First-principles data

Compound, System, Theory, Ta–N separation for the bond that undergoes scission in the reaction [Å], Ta-N Mayer bond order (bond broken by the reaction), Si–I separation for the bond that undergoes scission in the reaction [Å], Si-I Mayer bond order (bond broken by the reaction), Separation of the tantalum and iodine atoms between which the reaction forms a bond [Å], Mayer bond order for the tantalum–iodine bond established in the course of the reaction
an intermediate of the gas-phase ligand exchange Ta((CH3)3CN)(N(CH3)2)3 + SiH2I2 → Ta((CH3)3CN)(N(CH3)2)2I + SiH2IN(CH3)2, "singlet, with both the old and the new bonds", ωB97X-D3(BJ), 2.23, 0.49, 2.52, 0.87, 2.94, 0.49